At the RPBE at r²SCAN's lattice level, the N_O–Liᵢ center in wurtzite ZnO (Cs geometry, charge q = 0) shows a mean distance from N to 4 Zn neighbours (for the defect's N) of 1.940 Å and a mean distance from Li to 2 O neighbours (for the defect's Li) of 1.938 Å.